a-SiO2 with 4.1 surface OH sites per nm², band of the bend of OH bonded to Si (the lower in wavenumber of 2 such; 2 modes per cell) at the reacting site before the step O-H* + O-HfCl3* → (O)2HfCl2* + HCl (earlier: HfCl4 binds at O-H and loses Cl as HCl), 1.5 nm² surface cell
functional: r2SCAN+rVV10
remark: such values missed their lab check in r2SCAN+rVV10; one small patch, and a learned potential made the glass
ω_harm (intensity-weighted mean): 872 1/cm